We ran DFT (r2SCAN) on Cu2 K3 Na1 P2 in #6 and found that its electron effective mass along b is 0.18 m_e, its effective mass of electrons at an angle of 10° to [10−1] is 0.80 m_e and its effective mass of electrons at an angle of 12° to [101] is 1.1 m_e.